{"formula": "ordered Ag7In0.5Ga0.5", "sg": "Amm2, #38", "xc": "DFT (r2SCAN)", "Bader volume averaged over Ag sites [Å3]": 17.6, "Bader volume averaged over In sites [Å3]": 18.1, "Bader volume averaged over Ga sites [Å3]": 16.4}